Calculated properties

Crystal & Symmetry & Theory & ΔH$_f$ [eV atom⁻¹] \\
\hline
MgBe$_2$BP$_2$O$_8$(PO$_4$) & #1 & HSE06 hybrid DFT & -2.57 \\